Simulation summary

We ran HSE06 on B2 AlIr (-0.75% uniaxial strain along [001]) and found that its volume is 13.2 Å3/atom.